{"formula": "a 3-atom Sn cluster on Pt(111)", "case": "unreacted with the surface", "xc": "GGA-PBEsol", "remark": "the same calculation in r2SCAN+rVV10 missed its lab check", "E(heaped or upright) − E(flat-lying) [eV]": 2.73}
{"formula": "reaction SiH3CH3* → CH3* + SiH3* on Si-terminated IrSi(011) (axes b < a < c) precovered with 5.1 F per nm²", "case": "simulation cell of 1.57 nm² in the surface plane", "xc": "RPBE//rev-vdW-DF2", "remark": "it may split as it lands; the barrier may be too high, as the path starts above the reactants' lowest state; the surface itself rearranges; the layer rearranges into a higher form than its reference, and a lower one may exist", "activation energy (Ea) relative to the adsorbed reactant state [eV]": 3.33}
{"formula": "glassy GeS₂", "case": "reaction S-S + HBr → S-Br + H-S of one molecule with one S-S bond, at one typical 2.06 Å bond, attacked S bonded to 1 S and 1 Ge, leaving S bonded to 1 S and 1 Ge at 94° to the bond", "xc": "transition-state theory on r2SCAN+rVV10", "remark": "not checked against measurements; a learned potential made the glass; no tunnelling or back reaction", "log10 of the pre-exponential factor in s⁻¹ at 25 °C, including the zero-point contribution": 11.6, "decadic logarithm of the rate coefficient in s⁻¹ for a molecule in the site neighbouring the bond at 400 °C": -0.3, "log10 of the rate in s⁻¹, normalized per bond, at the equilibrium gas loading for 1 bar and 400 °C": -4.4, "log10 of the pre-exponential factor in s⁻¹ at 400 °C, including the zero-point contribution": 11.9, "decadic logarithm of the rate coefficient in s⁻¹ for a molecule in the site neighbouring the bond at 900 °C": 4.9, "log10 of the rate in s⁻¹, normalized per bond, at the equilibrium gas loading for 1 bar and 900 °C": 0.0}
{"formula": "amorphous SiO2 with 4.1 OH per nm²", "case": "band of the Si-O stretch of OH bonded to Si (2 modes per cell) at the reacting site after the step O-H* + Si(nPr)(OMe)3 → O-Si(nPr)(OMe)2* + MeOH, 1.5 nm² cell", "xc": "GGA-PBEsol", "remark": "not checked against measurements; one small patch, and a learned potential made the glass; another conformer than in r2SCAN+rVV10; the product may have lower forms; less sure, as it couples to atoms that were held; rough, from few k-points", "in-plane IR intensity per cell (x + y) [km/mol]": 480}